With scalar-relativistic CCSD(T), we obtain for an isolated neutral Sb–W atom pair (lowest electronic state found, relative to the separated-atom limit) (remark: not checked against measurements; lacks spin-orbit coupling, which matters here) an interaction energy (1.8 Å apart) of 7.712 eV, an interaction energy (2 Å apart) of 0.864 eV, an interaction energy (2.2 Å apart) of -1.837 eV and an interaction energy (2.4 Å apart) of -2.577 eV.

With PBEsol, we obtain for HfO2 + 18.8 at.% Nd (cation basis), orthorhombic Pbca, antipolar, with 4.69% of O sites empty to balance the dopant charge (zero pressure, one Hf26Nd6O61 SQS) (remark: not checked against measurements; the antipolar phase is strongly distorted) a shortest edge of the pseudocubic cell of 5.118 Å, a middle edge of the pseudocubic cell of 5.156 Å and a longest edge of the pseudocubic cell of 5.238 Å.

With r2SCAN with semicore states, we obtain for an O atom (bonded to 1 In, 1 Ga and 1 Zn at 1.80 to 2.10 Å) in low-density amorphous InGaZnO4 (4.75 g/cm³) (defect-free, melt-quenched sample 2) (remark: such values missed their lab check; a learned potential made the glass) a quadrupole coupling C_Q of ¹⁷O of 3.44 MHz.

Calculations on the B(SiCl3)Cl + Cl⁺ + 2e⁻ channel in the electron ionization of gas-phase B(SiCl3)Cl2 with PBE0-D3(BJ)//ωB97X-D3(BJ) (remark: not checked against measurements) yield a thermochemical threshold energy at 0 K of 18.00 eV.

Calculations on an N atom (bonded to 2 C and Ti, and to Ru of the surface; one of 2 alike) of intact adsorbed Ti(NMe2)4 on Ru(0001) surface with a 1/4 ML p(2×2) oxygen adlayer in hcp hollow sites (coverage = 0.99/nm2) with r2SCAN ΔSCF on r2SCAN+rVV10 geometries (remark: not checked against measurements) yield a core-level N 1s binding-energy shift (relative to N bonded to 2 C and Ti in gaseous Ti(NMe2)4, after adding the adsorbate-free surface's work function) of 0.40 eV, an initial-state part of the N 1s shift (relative to N bonded to 2 C and Ti in gaseous Ti(NMe2)4, after adding the adsorbate-free surface's work function) of 2.70 eV and a final-state (screening) part of the N 1s shift (relative to N bonded to 2 C and Ti in gaseous Ti(NMe2)4, after adding the adsorbate-free surface's work function) of -2.30 eV.

Calculations on an In atom (with a share of the trapped electrons; neighbours O at 2.15, 2.21, 2.24 and 2.26 Å; nearest metal Zn at 2.72 Å; 4.64 Å from the defect) at an O vacancy holding one H (charge -1; as H on metal; the missing O was bonded to 1 In, 1 Ga and 2 Zn; nearest metals Zn at 1.9 Å, Ga at 1.9 Å, In at 2.2 Å, Zn at 2.3 Å and Zn at 3.4 Å) in a-InGaZnO (In:Ga:Zn = 5:1:6) with HSE06 on r2SCAN geometries (remark: such values missed their lab check, which had only other elements; a learned potential made the glass; it may ionize in a larger cell; metals trap two of the electrons, and in HSE06 such forms are almost never as stable as charge +1) yield a quadrupole coupling C_Q of ¹¹⁵In of -132 MHz and a field-gradient asymmetry η of 0.65.

Calculations on the reaction ZnF* → Zn* + F* on Mo(110) with r2SCAN+rVV10//rev-vdW-DF2 (remark: the same calculation in rev-vdW-DF2 missed its lab check; the saddle is mainly another motion than the bond's breaking) yield an activation barrier from the adsorbed reactant of 0.05 eV.

Calculations on Y(OH)F(H2O)-OY(OH)2(H2O) (Y2O3 cluster model) + F⁻ at TS1 of aqueous Y-O bond cleavage (3 further explicit waters, etchant at 1 mol/L, a path on which the metal first binds the new group; at this point: Y-F forms) with B3LYP-D4/C-PCM yield a Y-O distance (bond to the leaving group) of 2.221 Å, a magnitude of the imaginary frequency of 84 cm-1, a Y-F distance (forming bond) of 3.235 Å and an angle between the forming bond and the bond to the leaving group of 80 degrees.

Calculations on Au in an interstitial position in 3C-CSi (atoms exchanged with reservoirs of the pure elements) with rev-vdW-DF2 with HSE06 band edges (remark: a lower state may be missing; not checked against measurements) yield a formation energy with Fermi level in mid gap of 9.21 eV and a most stable charge with Fermi level in mid gap of 1 e.

Calculations on P63mc GaN containing 2.7×10²¹ cm⁻³ of Mg_Ga substitutional defects (6.25% of Ga sites) (periodic charge-neutral doping, pristine r2SCAN lattice constants) with r2SCAN (remark: not checked against measurements) yield a mean linear lattice strain if the cell were freed of 0.225 %, a lattice strain along c if the cell were freed of 0.294 %, a lattice strain perpendicular to c if the cell were freed of 0.191 %, a linear lattice strain per dopant density of 0.82 Å³ and a computed change in the band gap from the dopants' lattice strain alone of -0.049 eV.

Calculations on the bond scission of adsorbed Mo(PF3)3 that gives Mo(PF3)2* and PF3* on Si-terminated MoSi2(112) with the tetragonal crystal structure with rev-vdW-DF2 (remark: this method puts whole depositions too far uphill) yield a reaction energy (each species adsorbed separately) of 0.20 eV.

Calculations on atomic O adsorbed on Cu(111) with rev-vdW-DF2 yield a net Bader charge on the adsorbate of -0.94 e, a work function change on adsorption (one adsorbate per 0.9 nm²) of 0.22 eV and a highest harmonic wavenumber of the adsorbate of 438 cm-1.

With ωB97M-V//ωB97X-D3(BJ), we obtain for gaseous ZrCl(NH2) (name: amidochlorozirconium) (remark: not checked against measurements; a ground state's spin is unsure) a vertical ionization energy of 6.68 eV, an adiabatic ionization energy of 6.50 eV, a vertical electron affinity of 0.88 eV and an adiabatic electron affinity of 1.03 eV.

Calculations on a free-standing (111) film of 5 cation layers cut from polar orthorhombic (Pca21) HfO2 (polar axis c, at -3% biaxial strain, bare, faces named by its polarization as cut) with LDA on r2SCAN+rVV10 geometries (remark: not checked against measurements) yield an energy of the equally strained crystal that it was cut from relative to the bulk monoclinic (P21/c) phase without strain of 91.7 meV per cation.

With DD-RSH-CAM, we obtain for Er replacing Zr in HfO4Zr in Cmmm (remark: a lower state may be missing; this method missed its lab check on levels) an emission width at 300 K (electron capture at charge 0) of 0.76 eV.

Calculations on F on O's site in monoclinic ZrO2 in P21/c (charge 0, spin 1/2, on the O site with 3 Zr at a mean 2.09 Å, about C1 symmetry, nucleus: F with 3 Zr at 2.19 to 2.28 Å and 1 O at 2.49 Å, part of the defect, 2.22 Å from the atom with the most spin) with r2SCAN on HSE06 geometries (remark: in a test radical the isotropic part was over 25% off the all-electron value) yield an isotropic ¹⁹F hyperfine coupling a of 10.0 MHz and an axial ¹⁹F hyperfine coupling b (A∥ = a + 2b) of 6.23 MHz.

With r2SCAN, we obtain for a suspended (110)-oriented film, 1.05 nm in thickness, of AlRu in Pm-3m (thickness: 5 atomic layers, top-side adsorbate: ordered H at 7.9 atoms/nm², temperature: 300 K, transport direction: [1-10]) (remark: not checked against measurements; magnetic here, unlike the bulk, perhaps spuriously; functionals differ widely on its moments) a ballistic conductance per width (Fermi level shifted by -0.2 eV) of 13.2 G₀/nm, a ballistic conductance per width (Fermi level shifted by -0.1 eV) of 11.6 G₀/nm, a ballistic conductance per width (Fermi level shifted by +0.1 eV) of 8.74 G₀/nm and a ballistic conductance per width (Fermi level shifted by +0.2 eV) of 7.74 G₀/nm.

Calculations on the gas-phase ligand-exchange reaction SiH(CH3)3 + BH3 → SiH2(CH3)2 + BH2CH3 with PBE0-D3(BJ)//ωB97X-D3(BJ) (remark: not checked against measurements) yield a reaction enthalpy at 298 K of -13.8 kJ/mol.

With PBEsol, we obtain for interstitial Cu at the Σ5 (210)[001] symmetric tilt grain boundary in diamond-cubic Si (charge +1, one solute atom per 0.99 nm²) (remark: not checked against measurements; no finite-size charge correction) a segregation energy from an interstitial site in bulk Si (negative if bound) (most stable site) of -0.42 eV.

With HSE06-D3(BJ)//r2SCAN+rVV10, we obtain for the reaction O-AlMe2* → O-Al(CH2)* + CH4 (hydrogen transfer between ligands; following O-H* + AlMe3 → O-AlMe2* + CH4; the grafted Al is bonded to one O and one OH of the surface) on α-cristobalite SiO2(101) with 4.9 single silanols per nm² (1.63 nm² cell) (remark: not checked against measurements; a lower path may exist; other bonds change too) a reverse barrier (from the adsorbed products) of 4.11 eV.

With r2SCAN + Boltzmann transport with a constant mean free path, we obtain for NbPSe in Immm (r2SCAN-relaxed structure, a < b < c) (remark: not checked against measurements) a transverse orbital magnetoresistance Δρ/ρ (averaged over three axes, with field times mean free path at 100 T nm) of 1.4 %, a transverse orbital magnetoresistance Δρ/ρ (averaged over three axes, with field times mean free path at 1000 T nm) of 48 %, a longitudinal orbital magnetoresistance Δρ/ρ (averaged over three axes, with field times mean free path at 100 T nm) of 0.26 % and a longitudinal orbital magnetoresistance Δρ/ρ (averaged over three axes, with field times mean free path at 1000 T nm) of 6.8 %.

Calculations on the gas-phase dissociation AlCp⁺ → Al⁺ + Cp with ωB97M-V//ωB97X-D3(BJ) (remark: not checked against measurements) yield a dissociation energy at 0 K of 2.07 eV.

With HSE06-D3(BJ)//r2SCAN+rVV10 with a ωB97M-V cluster correction, we obtain for the reaction SiH3CH3(g) → SiH3* + CH3* (dissociative adsorption) at the two atoms of one dimer (bare Ge and bare Ge) on otherwise H-covered Ge(001)-2×1 (2.56 nm² cell) (remark: not checked against measurements) an adsorption energy before reaction (negative if bound) of -0.57 eV and a reaction energy (from the separated reactants to the product) of -1.66 eV.

Calculations on a Ga atom (bonded to 4 O; 3.56 Å from the defect) at an O vacancy (charge 0; the missing O was bonded to 3 In; nearest metals In at 1.8 Å, In at 1.8 Å, In at 2.1 Å, Ga at 3.6 Å and Zn at 3.7 Å) in a-InGaZnO (In:Ga:Zn = 3:1:2) with LAK on r2SCAN geometries (remark: such values missed their lab check; a learned potential made the glass) yield a quadrupole coupling C_Q of ⁷¹Ga of -10.6 MHz.

With LC-ωPBE-D3(BJ)/SMD//B3LYP-D4, we obtain for the aqueous cleavage of the Si-H bond of Si(OSiH3)3-H (a cluster model of silicon's native oxide) by OH⁻ with N(CH3)4⁺ (associative mechanism, 3 additional explicit waters, preformed etchant complex at 1 mol/L) (remark: this method missed its lab check) a Gibbs energy of the reactant complex relative to the separated reactants (25 °C) of 33.1 kJ/mol, a Gibbs energy of the first transition state relative to the separated reactants (Si-O forms, 25 °C) of 49.1 kJ/mol, a Gibbs energy of the first intermediate relative to the separated reactants (adduct, 25 °C) of -4.6 kJ/mol, a Gibbs energy of the second transition state relative to the separated reactants (Si-H breaks, 25 °C) of 43.9 kJ/mol, a Gibbs energy of the second intermediate relative to the separated reactants (with the bond broken and a new group on the center, 25 °C) of 17.2 kJ/mol and a Gibbs energy of the third transition state relative to the separated reactants (H transfer, 25 °C) of 36.1 kJ/mol.

Calculations on R-stacked bilayer MoS2 sliding from the AbA BcB to the AbA CaC configuration (under a normal load of 4 GPa, stacking sequence read from the bottom, uppercase = anion) with optB86b-vdW (remark: not checked against measurements; sensitive to the choice of valence shells) yield a sliding barrier of 38.54 meV per unit cell, a sliding barrier per area of 4.454 meV/Å² and a peak interlayer shear stress of 1225 MPa.

Calculations on an O atom (bonded to 1 Al at 1.75 Å and 1 Ta at 1.86 Å with an angle of 132°; 3.4 Å from the defect's centre; 2.0 Å into the amorphous Al2O3 from the electrode's outer plane) at an O vacancy (2.0 Å into the amorphous Al2O3 from the electrode's outer plane) in a stack of TaN(001)–amorphous Al2O3–TaN(001) junction with O added at an areal density of 4.8 nm⁻² with r2SCAN (remark: one small model of the interface; the stack has a lower, rebuilt form; a lower structure may be missing) yield a Bader charge of O (ground state) of -1.36 e and a gain of electrons on the atom with a core hole (in the bands within about 1 eV of the Fermi level) of 0.00.

Calculations on B2Co3Zr in R-3m (r2SCAN-optimized geometry) with r2SCAN yield a mean Fermi velocity of 3.56 ×10⁵ m/s.

Calculations on a three-coordinated Si dangling-bond site (all three neighbours Si) near the interface of HfO2/SiO2 on a Si(001) substrate (0.6 Å into the Si from interface 4, the lower (001) face of Si against SiO2, total charge 0, reaction: Si• + H2O → Si-OH + H) with r2SCAN (remark: one path at one site in one model; the released atom ends up bonded, not free; only H's modes are counted; not checked against measurements) yield a zero-point correction to the forward barrier (with hydrogen) of -0.224 eV, a zero-point correction to the forward barrier (with deuterium) of -0.158 eV, a zero-point correction to the reverse barrier (with hydrogen) of -0.070 eV, a zero-point correction to the reverse barrier (with deuterium) of -0.049 eV, a zero-point correction to the reaction energy (with hydrogen) of -0.154 eV and a zero-point correction to the reaction energy (with deuterium) of -0.109 eV.

With optB88-vdW//rev-vdW-DF2, we obtain for the reaction Cu(acac)2* → Cu(CH3C(O)CHC(CH2)O)(acac)* + H* on Al-terminated θ-CuAl2(001) precovered with 5.5 C2H5 per nm² (1.83 nm² cell, acac: acetylacetonate) (remark: the same calculation in rev-vdW-DF2 missed its lab check on clean surfaces' barriers; the surface itself rearranges; the layer rearranges into a higher form than its reference, and a lower one may exist) an energy of the transition state relative to the gas-phase reactant of -0.05 eV.

With PBEsol at r2SCAN's lattice, we obtain for interstitial N in c-BN (Q = -1 e, point symmetry -42m (D_2d)) a bond length N-N (at the defect) of 1.311 Å.

Calculations on a Br atom (bonded to Ti; accepting 2 H bonds from N; one of 4 alike) of intact adsorbed TiBr4 on β-Si3N4(0001) (6.0 NH2/nm², 6.0 NH/nm²) (coverage = 0.67/nm2) with r2SCAN ΔSCF on r2SCAN+rVV10 geometries (remark: not checked against measurements; less sure, as electrons probably drifted into a level that the hole pulls down) yield a core-level Br 3d5/2 binding-energy shift (relative to Br bonded to Ti in gaseous TiBr4) of -3.17 eV and a final-state (screening) part of the Br 3d5/2 shift (relative to Br bonded to Ti in gaseous TiBr4) of -1.12 eV.